Relaxed structures from a DFT study of the aqueous cleavage of the Si-N bond of Si(SiH3)3-NHSiH3 (a cluster model of silicon-rich nitride) by HF2⁻; 3 further explicit waters

They can include metastable forms and fragments. Learned potentials proposed many of the starting structures.

The reactants' complex (2 F, 20 H, 1 N, 3 O and 5 Si atoms, charge -1, singlet), relaxed in B3LYP-D4 in a continuum of water:
31
pbc="F F F"
Si 2.677 -1.968 -0.848
Si 1.637 -0.205 0.308
Si 2.791 0.122 2.334
Si 1.897 1.737 -0.986
N -0.06 -0.571 0.558
Si -0.68 -2.062 1.198
F -4.092 0.333 0.874
F -3.968 -0.703 -1.159
O -1.47 -0.254 -2.022
O -1.675 2.466 -1.682
O -1.818 1.801 1.059
H 2.914 -3.155 0.014
H 1.859 -2.39 -2.017
H 3.996 -1.487 -1.34
H 4.24 0.354 2.084
H 2.658 -1.074 3.211
H 2.252 1.295 3.076
H 1.357 1.567 -2.359
H 3.354 2.025 -1.085
H 1.233 2.905 -0.351
H -0.624 0.259 0.817
H 0.06 -3.172 0.549
H -2.126 -2.168 0.894
H -0.503 -2.192 2.67
H -4.038 -0.187 -0.132
H -2.39 -0.476 -1.742
H -0.927 -0.437 -1.224
H -1.596 1.503 -1.903
H -2.559 2.719 -1.986
H -2.654 1.281 1.055
H -1.749 2.132 0.136

The products' complex (2 F, 20 H, 1 N, 3 O and 5 Si atoms, charge -1, singlet), relaxed in B3LYP-D4 in a continuum of water:
31
pbc="F F F"
Si 1.154 -1.481 2.012
Si 1.969 -0.342 0.125
Si 1.064 1.696 -0.622
Si 3.354 -1.546 -1.341
N -2.608 0.358 2.064
Si -1.609 1.733 2.44
F 3.286 0.434 0.997
F 0.542 -1.229 -0.866
O -2.538 0.591 -2.685
O -2.124 -0.883 -0.448
O -0.096 -0.634 -3.471
H -0.329 -1.575 2.054
H 1.6 -0.867 3.295
H 1.667 -2.883 2.011
H 1.461 2.84 0.247
H -0.42 1.69 -0.702
H 1.566 2.008 -1.992
H 3.083 -1.179 -2.76
H 3.105 -3.011 -1.225
H 4.812 -1.333 -1.108
H -2.455 -0.471 2.642
H -0.192 1.344 2.247
H -1.973 2.823 1.506
H -1.756 2.238 3.833
H -3.614 0.54 2.033
H -2.446 0.113 -1.818
H -2.335 1.516 -2.48
H -1.154 -1.021 -0.519
H -2.262 -0.413 0.415
H 0.195 -0.885 -2.57
H -0.948 -0.172 -3.314

An intermediate (2 F, 20 H, 1 N, 3 O and 5 Si atoms, charge -1, singlet), relaxed in B3LYP-D4 in a continuum of water:
31
pbc="F F F"
Si 1.639 -1.311 1.188
Si -0.406 -0.27 1.691
Si -2.39 -0.894 0.599
Si -0.513 1.529 3.198
N -0.016 1.167 0.015
Si 1.411 2.217 0.128
F -0.699 -1.432 2.986
F 0.071 -0.643 -2.051
O -1.862 0.521 -3.375
O 2.408 -0.279 -3.168
O -0.173 -3.238 -1.922
H 2.417 -0.658 0.103
H 2.496 -1.334 2.406
H 1.396 -2.725 0.795
H -3.501 -0.907 1.593
H -2.278 -2.277 0.058
H -2.793 0.007 -0.513
H -1.815 1.486 3.92
H -0.399 2.867 2.553
H 0.562 1.425 4.222
H 0.03 0.53 -0.81
H 2.127 1.912 1.39
H 0.97 3.629 0.139
H 2.31 1.965 -1.02
H -0.87 1.72 -0.101
H -1.133 0.067 -2.874
H -2.569 0.625 -2.722
H 2.86 0.374 -2.614
H 1.523 -0.404 -2.732
H -0.094 -2.247 -1.941
H -0.71 -3.423 -1.139
